Calculated properties

HfPt3Se5Te3 (space group P3m1) was studied in r2SCAN+rVV10, where its formation energy equals -0.55 eV/atom.
Ta2Co2AlAs (space group Fdd2) was studied in r2SCAN, where its volume equals 15.3 Å³/atom.
Al₈Sn (space group #139) was studied in PET-MAD-S 1.6 (machine-learned potential), where its bulk modulus equals 81 GPa.
Within CHGNet 0.3.0 (machine-learned potential), K2NiF4-type Sr₂SnO₄ (space group #139) (at p = 3 GPa) is found to have a volume of 15.0 Å³/atom.